Computed values

Fr2CuF6 [Fm-3m], F_i^{0} center, 36-atom host supercell
functional: r²SCAN
remark: doubtful
spin polarisation near the Fermi level: 99.15 %
net spin moment of the cell: 3 μB

rock-salt HfN, Mn_Hf center, 6.25% Mn substitution
functional: PBEsol
spin polarisation near the Fermi level: 2.55 %

Ni3In [Pm-3m], Mn substituting for In, 1 in 8
functional: HSE06
remark: doubtful: the average over energy may be far from the value at the Fermi level itself, and can even change the other way
spin polarisation near the Fermi level: -15.53 %

Mo2Mn3Fe [R-3m]
functional: MS2
spin polarisation near the Fermi level: -4.30 %
largest spin moment on one atom: 2.169 μB

BaMn2PAs [I4mm]
functional: r²SCAN
spin polarisation near the Fermi level: 6.11 %
largest spin moment on one atom: 2.957 μB

Y2CoZn (110) surface [P4/mmm], 4.8-Å-thick slab
functional: HSEsol
spin polarisation near the Fermi level: 1.44 %
largest spin moment on one atom: 1.671 μB

Zr3Ti5Co2Ag6 [I4mm]
functional: r²SCAN
remark: doubtful: the cells may be in different spin or electronic states, so their differences needn't come from the stated change
spin polarisation near the Fermi level: 13.05 %
energy of mixing from Ti4CoAg3 and Zr4CoAg3 in the P4/mmm structure: -2.915 meV/atom

L21 MnPd2In (110) surface, 4.5-Å-thick slab
functional: r²SCAN
spin polarisation near the Fermi level: -3.20 %
largest spin moment on one atom: 4.419 μB

LaCoNi [P-6m2], Co_i^{0} center, 24-atom host supercell
functional: PBEsol
spin polarisation near the Fermi level: -4.42 %
net spin moment of the cell: 0.683 μB
largest spin moment on one atom: 0.305 μB

PdCoO2 delafossite, Nb_Co center, 25% Nb substitution
functional: r²SCAN
spin polarisation near the Fermi level: 39.32 %
net spin moment of the cell: 2.251 μB
largest spin moment on one atom: 0.359 μB

VSb3Se8 [R-3m], free-standing 2D crystal, 1L nanosheet
functional: HSE06+D3(BJ)
remark: doubtful
spin polarisation near the Fermi level: -98.66 %

Fe2SnBiO6 [R3], V_Fe^{0} center (3-fold site), 40-atom host supercell
functional: HSE06
remark: not the ground state
spin polarisation near the Fermi level: -100 %
net spin moment of the cell: 34 μB
largest spin moment on one atom: 4.109 μB

Ce2O2S [P-3m1]
functional: PBEsol
remark: doubtful: the average over energy may be far from the value at the Fermi level itself, and can even change the other way
spin polarisation near the Fermi level: 84.27 %

Mn2IrAl [F-43m]
functional: SCAN+rVV10
remark: doubtful
spin polarisation near the Fermi level: -8.08 %

EuHg (110) surface [Pm-3m], 5.4-Å-thick slab
functional: HISS
spin polarisation near the Fermi level: 6.86 %
largest spin moment on one atom: 7.043 μB

CoAgCu4 (110) surface [P4mm], 5.5-Å-thick slab
functional: r²SCAN+rVV10
remark: doubtful
spin polarisation near the Fermi level: -9.70 %

KPrTe4 (100) surface [P4/nbm], 10.2-Å-thick slab
functional: PBEsol
remark: doubtful: differences from other cells or methods may come from unequal k-meshes, smearings or other settings
spin polarisation near the Fermi level: 99.38 %

CrIr5, (10-10) film, about 12 Å thick ({11-20} on the underlying hexagonal axes), with Ni for the outermost Ir
functional: r²SCAN
spin polarisation near the Fermi level: 12.62 %
largest spin moment on one atom: 2.752 μB

AlB2 [P6/mmm], Co_Al center, substituted fraction x = 1/18
functional: PBEsol
spin polarisation near the Fermi level: -11.50 %
largest spin moment on one atom: 1.286 μB

SrMoF6 (110) surface [I4/m], 13.0-Å-thick slab
functional: AM05
spin polarisation near the Fermi level: 100 %
largest spin moment on one atom: 1.699 μB

Mn6Ga5Al [Cmmm], (010) surface, 17.1 Å film
functional: HSE06
remark: doubtful
spin polarisation near the Fermi level: -29.34 %

4H-BaRuO3, Fe_Ru center, substituted fraction x = 1/8
functional: r²SCAN+rVV10
spin polarisation near the Fermi level: -16.15 %
net spin moment of the cell: 6.215 μB
largest spin moment on one atom: 3.770 μB

Pd3Ni2 [C2/c]
functional: r²SCAN
spin polarisation near the Fermi level: -72.34 %
largest spin moment on one atom: 1.066 μB

Heusler Co2FeSi, Pd_Fe center, substituted fraction x = 1/8
functional: PBEsol
spin polarisation near the Fermi level: -56.23 %
largest spin moment on one atom: 2.791 μB